According to HSEsol, CsNdO2 in P63/mmc has a ρ_calc of 6.57 g/cm3 and a formation energy ΔEcp relative to the most competing phases of -70 meV per atom. In the lab, CsNdO2 (β-RbScO2 type, P-6m2) shows a density of 6.28 g/cm³ (powder). At the DFT (r2SCAN) level, La3PtGe3 in Imm2 shows a ρ_calc of 7.70 g/cm3, a formation energy ΔEcp relative to the most competing phases of 42 meV per atom, a cohesive energy of 5.18 eV/atom and an electronic density of states at the Fermi level N(EF) of 0.59 per eV per atom.